Computed values

Task: estimate the GGA-PBEsol result for the step edge parallel to [011] between (100) terraces of cobalt in Fm-3m (unreconstructed, one layer high, from the vicinal (11 -1 1) surface with terraces 13.5 Å wide).
Answer: E_step(unrelaxed) − E_step(relaxed) per step period 40 meV, additional missing neighbours per period along the step compared with the terraces (within 2.94 Å) 1, periodicity L along the step direction 2.45 Å and height of the surface step 1.73 Å